DFT (r2SCAN) predicts that Mg₆S₅Se (No. 12) (at 600 K) has a frequency at 50% cumulative lattice thermal conductivity for 100 nm grains of 93 cm-1 and a frequency at 90% cumulative lattice thermal conductivity for 100 nm grains of 251 cm-1.

DFT (r2SCAN) gives olivine-type Mg2SiS4 (Pnma) (at 300 K) a frequency at 50% cumulative lattice thermal conductivity for 100 nm grains of 83 cm-1 and a frequency at 90% cumulative lattice thermal conductivity for 100 nm grains of 199 cm-1.

r²SCAN+rVV10 gives In₂Se₃TeZn (No. 1) (at 300 K) a frequency at 50% cumulative lattice thermal conductivity for 100 nm grains of 39 cm-1 and a frequency at 90% cumulative lattice thermal conductivity for 100 nm grains of 70 cm-1.

r²SCAN+U predicts that BaMn₂O₅Sr (No. 123) (at 600 K) has a frequency at 50% cumulative lattice thermal conductivity for 100 nm grains of 98 cm-1 and a frequency at 90% cumulative lattice thermal conductivity for 100 nm grains of 288 cm-1.

r²SCAN+U gives CaNiO₈Pd₃ (No. 166) (at 300 K) a frequency at 50% cumulative lattice thermal conductivity for 100 nm grains of 102 cm-1 and a frequency at 90% cumulative lattice thermal conductivity for 100 nm grains of 288 cm-1.

DFT (r2SCAN) predicts that Cu₆S₈SiW (No. 186) (at 600 K) has a frequency at 50% cumulative lattice thermal conductivity for 100 nm grains of 41 cm-1 and a frequency at 90% cumulative lattice thermal conductivity for 100 nm grains of 57 cm-1.

r²SCAN+rVV10 gives ClN₃Pa₂ (No. 12) (at 600 K) a frequency at 50% cumulative lattice thermal conductivity for 100 nm grains of 61 cm-1 and a frequency at 90% cumulative lattice thermal conductivity for 100 nm grains of 460 cm-1.

DFT (r2SCAN) gives lithium gallosilicate bromide sodalite (BrGa₃Li₄O₁₂Si₃) (at 600 K) a frequency at 50% cumulative lattice thermal conductivity for 100 nm grains of 55 cm-1 and a frequency at 90% cumulative lattice thermal conductivity for 100 nm grains of 123 cm-1.

r²SCAN+rVV10 predicts that BaP3 (P21/c) (at 600 K) has a frequency at 50% cumulative lattice thermal conductivity for 100 nm grains of 44 cm-1 and a frequency at 90% cumulative lattice thermal conductivity for 100 nm grains of 104 cm-1.

DFT (r2SCAN) gives Se₄TeZn₅ (No. 160) (at 300 K) a frequency at 50% cumulative lattice thermal conductivity for 100 nm grains of 60 cm-1 and a frequency at 90% cumulative lattice thermal conductivity for 100 nm grains of 117 cm-1.

r²SCAN+U predicts that LiO₂V (No. 12) (at 300 K) has a frequency at 50% cumulative lattice thermal conductivity for 100 nm grains of 176 cm-1 and a frequency at 90% cumulative lattice thermal conductivity for 100 nm grains of 412 cm-1.

DFT (r2SCAN) gives Ca₃IrN₃ (No. 63) (at 300 K) a frequency at 50% cumulative lattice thermal conductivity for 100 nm grains of 80 cm-1 and a frequency at 90% cumulative lattice thermal conductivity for 100 nm grains of 228 cm-1.

DFT (r2SCAN) gives HfLiRbS₃ (No. 63) (at 600 K) a frequency at 50% cumulative lattice thermal conductivity for 100 nm grains of 54 cm-1 and a frequency at 90% cumulative lattice thermal conductivity for 100 nm grains of 189 cm-1.

r²SCAN+rVV10 gives CaIn₂Se₄ (No. 66) (at 600 K) a frequency at 50% cumulative lattice thermal conductivity for 100 nm grains of 41 cm-1 and a frequency at 90% cumulative lattice thermal conductivity for 100 nm grains of 112 cm-1.

r²SCAN+U predicts that MnO₈P₂SrZn (No. 2) (at 600 K) has a frequency at 50% cumulative lattice thermal conductivity for 100 nm grains of 57 cm-1 and a frequency at 90% cumulative lattice thermal conductivity for 100 nm grains of 202 cm-1.

r²SCAN+rVV10 gives HgK₄P₂ (No. 166) (at 300 K) a frequency at 50% cumulative lattice thermal conductivity for 100 nm grains of 34 cm-1 and a frequency at 90% cumulative lattice thermal conductivity for 100 nm grains of 114 cm-1.

DFT (r2SCAN) gives Ba3Sr4O7 (Immm) (at 300 K) a frequency at 50% cumulative lattice thermal conductivity for 100 nm grains of 72 cm-1 and a frequency at 90% cumulative lattice thermal conductivity for 100 nm grains of 292 cm-1.

DFT (r2SCAN) predicts that ZnGa2SeS3 (P1) (at 300 K) has a frequency at 50% cumulative lattice thermal conductivity for 100 nm grains of 59 cm-1 and a frequency at 90% cumulative lattice thermal conductivity for 100 nm grains of 96 cm-1.

r²SCAN+rVV10 gives leiteite (zinc metaarsenite) (at 300 K) a frequency at 50% cumulative lattice thermal conductivity for 100 nm grains of 53 cm-1 and a frequency at 90% cumulative lattice thermal conductivity for 100 nm grains of 195 cm-1.

r²SCAN+rVV10 predicts that MgScSe₄Y (No. 74) (at 300 K) has a frequency at 50% cumulative lattice thermal conductivity for 100 nm grains of 52 cm-1 and a frequency at 90% cumulative lattice thermal conductivity for 100 nm grains of 151 cm-1.

r²SCAN+rVV10 gives SSeZr (No. 156) (at 600 K) a frequency at 50% cumulative lattice thermal conductivity for 100 nm grains of 66 cm-1 and a frequency at 90% cumulative lattice thermal conductivity for 100 nm grains of 133 cm-1.

DFT (r2SCAN) gives InNOZn (No. 29) (at 300 K) a frequency at 50% cumulative lattice thermal conductivity for 100 nm grains of 95 cm-1 and a frequency at 90% cumulative lattice thermal conductivity for 100 nm grains of 183 cm-1.

r²SCAN+U predicts that double perovskite YNMO (at 600 K) has a frequency at 50% cumulative lattice thermal conductivity for 100 nm grains of 87 cm-1 and a frequency at 90% cumulative lattice thermal conductivity for 100 nm grains of 272 cm-1.

DFT (r2SCAN) gives Ba₃WO₆ (tribarium tungstate) (No. 148) (at 600 K) a frequency at 50% cumulative lattice thermal conductivity for 100 nm grains of 39 cm-1 and a frequency at 90% cumulative lattice thermal conductivity for 100 nm grains of 130 cm-1.

r²SCAN+U predicts that CaF₆FeMn (No. 102) (at 300 K) has a frequency at 50% cumulative lattice thermal conductivity for 100 nm grains of 77 cm-1 and a frequency at 90% cumulative lattice thermal conductivity for 100 nm grains of 213 cm-1.

DFT (r2SCAN) predicts that O₃SbSm₃ (No. 12) (at 600 K) has a frequency at 50% cumulative lattice thermal conductivity for 100 nm grains of 54 cm-1 and a frequency at 90% cumulative lattice thermal conductivity for 100 nm grains of 157 cm-1.

r²SCAN+rVV10 gives YBiTe3 (P21/m) (at 300 K) a frequency at 50% cumulative lattice thermal conductivity for 100 nm grains of 30 cm-1 and a frequency at 90% cumulative lattice thermal conductivity for 100 nm grains of 99 cm-1.

DFT (r2SCAN) predicts that NaSi (C2/c) (at 300 K) has a frequency at 50% cumulative lattice thermal conductivity for 100 nm grains of 42 cm-1 and a frequency at 90% cumulative lattice thermal conductivity for 100 nm grains of 136 cm-1.

r²SCAN+rVV10 gives AlAsSSi (No. 156) (at 600 K) a frequency at 50% cumulative lattice thermal conductivity for 100 nm grains of 88 cm-1 and a frequency at 90% cumulative lattice thermal conductivity for 100 nm grains of 157 cm-1.

r²SCAN+U predicts that Ba₃MnO₉Ti₂ (No. 186) (at 300 K) has a frequency at 50% cumulative lattice thermal conductivity for 100 nm grains of 67 cm-1 and a frequency at 90% cumulative lattice thermal conductivity for 100 nm grains of 255 cm-1.

r²SCAN+rVV10 gives AsP₅ (No. 8) (at 300 K) a frequency at 50% cumulative lattice thermal conductivity for 100 nm grains of 96 cm-1 and a frequency at 90% cumulative lattice thermal conductivity for 100 nm grains of 197 cm-1.

DFT (r2SCAN) predicts that Dy₂S₃ (dysprosium(III) sulfide) (No. 62) (at 300 K) has a frequency at 50% cumulative lattice thermal conductivity for 100 nm grains of 64 cm-1 and a frequency at 90% cumulative lattice thermal conductivity for 100 nm grains of 137 cm-1.